Calculated properties

Ca4 O1 S3 (Pm-3m, cubic) was studied in PBEsol, where its V/N equals 20.5 Å³ per atom.